Calculations on SrHfO3 in Pnma with HSE06 yield an E$_f$ of -3.46 eV/atom. In experiments on it, the formation enthalpy is -426.26 kcal/mol, or -3.6969 eV/atom (298 K).

With PBEsol with the coupling to phonons, we obtain for Zr2CN in R-3m a γ of 3.46 mJ/(mol K²).